Calculated properties

compound	symmetry	system	theory	remark	result
InGaTeS	Pm	0% unlike-species pairs, Pm ordering	r2SCAN+D3(BJ)	-	energy per atom referenced to the Pm-ordered phase with 100% unlike pairs 9.924 meV per atom
ordered Mg0.375Zn0.625S	R3m	-	DFT-r2SCAN	-	conduction-band effective mass 0.22 mₑ
Ag3Rh3Ni6Al4	Cm	-	DFT-HSE06	-	computed energy band gap 0.0 eV
CaPtPdGe2	I-4m2	on the lattice of CaCoPdGe2	DFT (LDA)	-	average DOS within approximately ±0.2 eV of the Fermi level 0.553 states/eV per atom
CuBGe4N4	P-43m	-	v2-sregTM	-	conduction-band effective mass 0.46 mₑ
Pt3Ag2Cu2	C2/m	-	PET-OMat-S (machine-learned potential)	-	bulk modulus B_0 159 GPa
MnRh2Cd4	P4/mmm	-	DFT-r2SCAN	-	average DOS within approximately ±0.4 eV of the Fermi level 0.444 states/eV per atom; maximum spin magnetic moment on a single atom 4.277 μB
FeB2	P6/mmm	-	DFT-PBEsol	-	longitudinal acoustic velocity (polycrystalline average) 9.082 km/s; S-wave velocity of the polycrystalline material 4.869 km/s; elastic-constant Debye temperature T_D 844.0 K
BiSeO	I4/mmm	-	MACE-MPA-0 (machine-learned potential)	-	average volume per atom 21 A^3/atom
Hf5CrMn6	Immm	-	MACE-MPA-0 (machine-learned potential)	-	heat of formation -0.1 eV per atom
Hf3Co2Li3	P-62m	-	DFT-PBEsol	-	average volume per atom 16 A^3/atom
RuCoCu2Al6	P3m1	-	DFT-PBEsol	-	average DOS within approximately ±0.2 eV of the Fermi level 0.342 states/eV per atom; Voigt–Reuss–Hill shear modulus 78.59 GPa; Young's modulus (Voigt–Reuss–Hill average) 197.1 GPa; elastic stiffness constant C11 230.3 GPa; elastic stiffness constant C12 89.07 GPa; elastic stiffness constant C13 69.83 GPa
Ni5Al	Pmmn	-	DFT-PBEsol	-	magnetization M 0.2 μ_B/atom
dolomite-type MgCdC2O6	R-3	-4.5% [11-20] uniaxial strain, lateral dimensions fixed	DFT-PBEsol	-	computed energy band gap 3.8 eV
Co5O8	F-43m	-	DFT-r2SCAN	-	average DOS within approximately ±0.4 eV of the Fermi level 0.734 states/eV per atom; DOS spin polarization near E_F -61.84 %; maximum spin magnetic moment on a single atom 2.716 μB
GeS2	I-42d	+2% (100) biaxial strain, out-of-plane dimension fixed	PBEsol+D3(BJ)	-	hole conductivity effective mass (directional harmonic mean) 0.516 mₑ; strain energy 4.326 meV per atom; direction-averaged in-plane stress σ_ip (positive for tension) 1.529 GPa
In3Sb2Te	P63/mmc	-	PET-MAD-S 1.6 (machine-learned potential)	-	elastic stiffness constant C44 10.69 GPa; VRH Poisson's ratio 0.371; longitudinal acoustic velocity (polycrystalline average) 3.141 km/s; S-wave velocity of the polycrystalline material 1.422 km/s; elastic-constant Debye temperature T_D 155.7 K
TlUF6	R-3	-	PBEsol+U	-	maximum spin magnetic moment on a single atom 1.092 μB
Pb2MgSTeSe	Cm	-	optPBE-vdW	-	heat of formation -0.8 eV per atom
V2RhPd	P4/mmm	-	DFT-PBEsol	-	heat of formation -0.3 eV per atom
Zn2Ge2Sb3P	C2	-	MACE-MPA-0 (machine-learned potential)	-	average volume per atom 27 A^3/atom
CaZn7O8	P3m1	-	DFT-PBEsol	-	average volume per atom 12 A^3/atom
TaWCo3Cu	R3m	-	SOGGA11	-	magnetization M 0.1 μ_B/atom
Ca2Ir4CdSi3	P-4m2	-	AM05	-	average volume per atom 17 A^3/atom
K3FeO4	I4/mmm	-	DFT-HSE06	-	magnetization M 0.6 μ_B/atom
RbKLiP	P21/m	-	LAK	doubtful: it includes the strain energy of another functional's geometry	heat of formation -0.5 eV per atom
Heusler Co2FeGa	-	-	r2SCAN+SOC	-	average DOS within approximately ±0.2 eV of the Fermi level 0.398 states/eV per atom; maximum spin magnetic moment on a single atom 2.921 μB; largest absolute orbital contribution to an atom's magnetic moment 0.041 μB
Nb2MoO8	Cmm2	at 7.5 GPa	GLLB-SC	doubtful: the result may have an error that comes from the set-up or the analysis	conduction-band effective mass 2.47 mₑ
Ba4O3	R-3m	-	MACE-MPA-0 (machine-learned potential)	-	elastic stiffness constant C44 6.69 GPa; VRH Poisson's ratio 0.316; longitudinal acoustic velocity (polycrystalline average) 3.127 km/s; S-wave velocity of the polycrystalline material 1.621 km/s; elastic-constant Debye temperature T_D 178.8 K
Mg2ZnO3	I4/mmm	+1% (100) biaxial strain, out-of-plane dimension fixed	DFT-PBEsol	-	conduction-band effective mass 0.28 mₑ
CsKCdPb	Ama2	-	TASK	-	computed direct band gap 0.936 eV
Ru3CoAl4	I4/mmm	(110)-plane biaxial strain: +0.5%	MACE-MPA-0 (machine-learned potential)	-	strain energy 0.783 meV per atom; direction-averaged in-plane stress σ_ip (positive for tension) 1.921 GPa